Simulation summary

MoVTe₄ (No. 187) | revTPSS | magnetic moment 0.16 Bohr magnetons per atom